First-principles data

VNbMo₂O₁₀ in P4mm, #99, neutral Vac_O center (next to 1 Nb), 28-atom cell, from the pure elements by DFT-HSE06 (remark: doubtful: it includes the strain energy of another functional's geometry) -> defect formation energy 5.1 eV
Nb₃Ru₅B₂ in P4/mbm, #127, neutral Oᵢ center, 40-atom cell, from the pure elements by MACE-MPA-0 (machine-learned potential) -> defect formation energy -0.9 eV
La2PTe in R-3m, neutral Te vacancy, 28-atom cell, from the pure elements by DFT-r2SCAN -> defect formation energy 4.4 eV
Hf₄GaAlN₂ in P-6m2, #187, neutral Ga_Al center, 32-atom cell, from the pure elements by vdW-DF2 (remark: doubtful: it includes the strain energy of another functional's geometry) -> defect formation energy 0.2 eV